With HSE06, we obtain for the tetragonal TaVSi(1 0 0) surface (P4/nmm, No. 129) (8.8 Å film) a work function of 4.30 eV.
With r2SCAN, we obtain for the tetragonal Ru₃CoNiAl₅(1 1 0) surface (P4mm, No. 99) (4.2 Å film) (remark: doubtful) a work function of 4.72 eV.